{"compound": "α-HgI2", "space_group": "P42/nmc, #137", "method": "vdW-DF3-opt2", "net magnetic moment μ [μ_B/atom]": 0.00}
{"compound": "Fe2NiPd2Pt3", "space_group": "Pmmm, #47", "method": "r2SCAN", "net magnetic moment μ [μ_B/atom]": 1.21}